Computed values

When a Mg atom occupying a Ti lattice site in Ti2ZnN MAX phase (on 1 of 16 sublattice sites) is calculated with hybrid DFT (HSE06), the density of states within about 0.4 eV of the Fermi level is 0.353 states/eV per atom.